Bi3InS6 (space group Cmc21), (130) surface, ending in S over BiS, from the bulk band edges / r2SCAN+rVV10 / ionization potential: 5.88 eV
Tutton salt Cs₂Cr(SO₄)₂·6H₂O, (010) facet, top layer O, then H, from the bulk band edges / HSE / ionization potential: 5.11 eV
ZnBeS₂ (space group Pna2₁), (100) facet, top layer ZnBeS₂, then ZnBeS₂, from the bulk band edges / r²SCAN / ionization potential: 6.48 eV
SrRuO3 (space group Cm), (100) surface, ending in 2 O over Ru, from the bulk band edges / r²SCAN / ionization potential: 4.93 eV
Ag2PdP2O7 (space group C2/c), (110) surface, ending in O (out of 3 O) over O, AgP, O, 2 O (out of 3 O) and P, from the bulk band edges / r²SCAN / ionization potential: 7.28 eV
AuSeO3 (space group P-1), (100) surface, ending in O over Se and O, from the bulk band edges / r2SCAN+rVV10 / ionization potential: 5.83 eV
Ag₂HgGeTeS₃ (space group Cm), (110) facet, top layer a half layer of Hg, then Te, from the bulk band edges / HSE / ionization potential: 5.38 eV
Ba3MgGeN4 (space group Pnna), (011) surface, ending in Ba over MgN2, from the bulk band edges / HSE / ionization potential: 2.65 eV
ferropseudobrookite (FeTi₂O₅), (001) facet, top layer FeO, then O, from the bulk band edges / r2SCAN+U / ionization potential: 4.10 eV
low-temperature La₂WO₆, (100) facet, top layer a half layer of La₄O₂, then 4 O, from the bulk band edges / HSE / ionization potential: 6.42 eV
ZnMoTeO₆ (space group P2₁2₁2), (013) facet, top layer a half layer of O, then a half layer of Te, O (out of ZnO₂), a half layer of O, Mo, O, O, a half layer of O, ZnO (out of ZnO₂), a half layer of Te, ZnO₂, a half layer of O and Mo, from the bulk band edges / r2SCAN+rVV10 / ionization potential: 7.07 eV
Ba₃GeO (space group I4/mcm), (100) facet, top layer Ba, then BaGeO, from the bulk band edges / r2SCAN+rVV10 (remark: The ionisation energy lies outside the usual range, so it may be wrong) / ionization potential: 1.63 eV
orthorhombic CaHfO3 (space group Pnma), (001) surface, ending in 2 O over O, from the bulk band edges / r²SCAN / ionization potential: 6.38 eV
Zn₂TeSe (space group I4̄2d), (110) facet, top layer Zn, then TeSe, from the bulk band edges / r2SCAN+rVV10 / ionization potential: 5.61 eV
FeSnF₄ (space group P1̄), (101) facet, top layer SnF, then F, from the bulk band edges / HSE / ionization potential: 5.03 eV
Ca₂Fe₇O₁₁ (space group C2/m), (111̄) facet, top layer CaFeO₂, then O, from the bulk band edges / r²SCAN / ionization potential: 2.69 eV
GeVO₄ (space group I4₁md), (310) facet, top layer 2 O, then 2 O, GeV and 2 O, from the bulk band edges / HSE / ionization potential: 8.21 eV
Sr₂LaCu₂GaO₇ (space group Ima2), (310) facet, top layer Cu, then Cu and Sr, from the bulk band edges / HSE / ionization potential: 5.54 eV
ZnTe (space group P6₄22), (101̄0) facet, top layer a half layer of Zn₂Te₂, then ZnTe, from the bulk band edges / HSE / ionization potential: 5.34 eV [experiment: ZnTe (phase not stated): ionisation energy = 5.76 eV (photothreshold)]
ZnIn3AsTe4 (space group P1), (2-10) surface, ending in ZnIn3AsTe3 over Te, from the bulk band edges / r2SCAN+rVV10 / ionization potential: 5.40 eV
MnOF (space group C2/m), (100) surface, ending in F over Mn2O2, from the bulk band edges / r2SCAN+U / ionization potential: 7.53 eV
Y₆OsI₁₀ (space group P1̄), (001) facet, top layer I, then I and I, from the bulk band edges / HSE / ionization potential: 4.42 eV
Sn₂Se₃S (space group P1̄), (1̄11) facet, top layer Se, then S, from the bulk band edges / HSE / ionization potential: 6.52 eV
Ba₂BiO₄ (space group P1), (001) facet, top layer O, then O, 2 Ba and 2 O, from the bulk band edges / HSE / ionization potential: 2.67 eV
RuAl₂ (space group Fddd), (111) facet, top layer Al, then Al and Ru, from the bulk band edges / HSE / ionization potential: 3.85 eV
Sr₂Cu₂ZrS₅ (space group C2/m), (010) facet, top layer Sr₂Cu₂ZrS₅, then Sr₂Cu₂ZrS₅, from the bulk band edges / HSE / ionization potential: 4.67 eV
Cr₂(SO₄)₃ (space group R3̄), (011̄2) facet, top layer O, then O and O, from the bulk band edges / r2SCAN+U / ionization potential: 8.69 eV
Bi₂CoO₃(SO₄) (space group Pbcm), (010) facet, top layer a half layer of O, then Co, from the bulk band edges / r2SCAN+U+rVV10 / ionization potential: 6.94 eV
Ca3VN3 (space group Cmcm), (001) surface, ending in Ca3VN3 over Ca3VN3, from the bulk band edges / r²SCAN / ionization potential: 3.37 eV
SrMgB2O5 (space group P21/c), (10-1) surface, ending in O over half a plane of B4O4, O, O and Mg, from the bulk band edges / r²SCAN / ionization potential: 7.10 eV
palmierite-type Ba3Nb2O8 (space group R-3m), (01-15) surface, ending in O over 2 O, from the bulk band edges / r²SCAN / ionization potential: 6.47 eV
CuNb₃O₈ (space group P2₁/c), (101̄) facet, top layer 4 O, then Nb, from the bulk band edges / HSE / ionization potential: 6.24 eV